DFT results

hexagonal Ba3IrN3(10-11) (No. 176) by r²SCAN+rVV10 → E_vac − EF 2.12 eV
V3Te (Pm-3n), (310) surface by DFT (r2SCAN) → E_vac − EF 3.76 eV
monoclinic Sc6CN2(20-1) (No. 12) by DFT (r2SCAN) → E_vac − EF 4.41 eV
Zr4CN3 (R-3m), (01-15) surface by DFT (r2SCAN) → E_vac − EF 2.98 eV
Mo5Ge3 (I4/mcm), (112) surface by DFT-PBEsol → E_vac − EF 4.23 eV
tetragonal Pr2Pt2In(201) (No. 127) by DFT-PBEsol → E_vac − EF 3.43 eV
CaIn2Bi (P4/nmm), (001) surface by r²SCAN+rVV10 → E_vac − EF 3.93 eV
hexagonal Ti4AlBN2(10-12) (No. 194) by DFT (r2SCAN) → E_vac − EF 3.80 eV
rhombohedral LiMg8Au6(11-26) (No. 148) by DFT (r2SCAN) → E_vac − EF 3.79 eV
Lu2BC2 (I4/mmm), (110) surface by DFT (r2SCAN) → E_vac − EF 2.79 eV
Zr3Ga5 (Cmcm), (110) surface by DFT (r2SCAN) → E_vac − EF 4.18 eV
orthorhombic Al2VO5(001) (No. 63) by DFT (r2SCAN) → E_vac − EF 5.68 eV